SevenNet-l3i5 (machine-learned potential) predicts that tetragonal ordered CsTa0.5Nb0.5O3 (P4/mmm, No. 123) has an energy of formation of -2.28 eV per atom.
WC predicts that trigonal ordered Ga0.625Al0.375N (P3m1, No. 156) (remark: doubtful: it includes the strain energy of another functional's geometry) has an energy of formation of -0.92 eV per atom.